DFT results

germanium-doped InAlP2 (P-4m2) containing 3.4×10²⁰ cm⁻³ of substitutional Ge_Al (3.12% of that sublattice) (ordered-alloy model without spin-orbit coupling, periodic arrangement of neutral dopant atoms, undoped bulk r2SCAN cell dimensions) was studied in LAK on r²SCAN geometries (remark: not checked against measurements), where its theoretical mean energy of the minority-spin impurity band in the gap (above the valence band edge) equals 2.23 eV, its theoretical bottom of the minority-spin impurity band in the gap (above the valence band edge) equals 2.01 eV, its theoretical top of the minority-spin impurity band in the gap (above the valence band edge) equals 2.30 eV, its filling of the minority-spin impurity band in the gap equals 1 %, its share on Ge of the minority-spin impurity band in the gap equals 28 % and its share on Ge's neighbors of the minority-spin impurity band in the gap equals 40 %.
HfS2 (P-3m1) with P on 5.56% of the S sites (1.7×10²¹ cm⁻³) (bulk layered structure, periodically repeated neutral impurities, r2SCAN+rVV10 lattice of the pure host, spin-orbit coupling not included) was studied in HSE06 on r²SCAN+rVV10 geometries (remark: not checked against measurements; the valence band edge is ill-defined), where its theoretical mean energy of the minority-spin impurity band in the gap (above the valence band edge) equals 0.69 eV, its theoretical bottom of the minority-spin impurity band in the gap (above the valence band edge) equals 0.52 eV, its theoretical top of the minority-spin impurity band in the gap (above the valence band edge) equals 1.05 eV, its filling of the minority-spin impurity band in the gap equals 0.0 %, its share on P of the minority-spin impurity band in the gap equals 34 % and its share on P's neighbors of the minority-spin impurity band in the gap equals 25 %.
Within r²SCAN, bulk BAs (F-43m) in which 1.56% of the arsenic sites are occupied by oxygen (impurity density 5.7×10²⁰ cm⁻³) (neutral dopants in a periodic supercell, undoped r2SCAN lattice parameters, C_2v site symmetry, without SOC) (remark: not checked against measurements; another form is close in energy, and other methods may prefer it) is found to have a theoretical mean energy of the minority-spin impurity band in the gap (above the valence band edge) of 1.15 eV, a theoretical bottom of the minority-spin impurity band in the gap (above the valence band edge) of 0.90 eV, a theoretical top of the minority-spin impurity band in the gap (above the valence band edge) of 1.27 eV, a filling of the minority-spin impurity band in the gap of 0.0 %, a share on O of the minority-spin impurity band in the gap of 5 % and a share on O's neighbors of the minority-spin impurity band in the gap of 40 %.
Within HSE06 on r²SCAN geometries, cubic BN (F-43m) containing 2.7×10²¹ cm⁻³ substitutional Mg on B sites (3.12% site fraction) (periodically doped with neutral impurities, r2SCAN cell parameters from before doping, excluding SOC) (remark: not checked against measurements; its carriers are neither clearly free nor bound; the valence band edge is ill-defined) is found to have a theoretical mean energy of the minority-spin impurity band in the gap (above the valence band edge) of 0.33 eV, a theoretical bottom of the minority-spin impurity band in the gap (above the valence band edge) of 0.24 eV, a theoretical top of the minority-spin impurity band in the gap (above the valence band edge) of 0.52 eV, a filling of the minority-spin impurity band in the gap of 52 %, a share on Mg of the minority-spin impurity band in the gap of 5 % and a share on Mg's neighbors of the minority-spin impurity band in the gap of 42 %.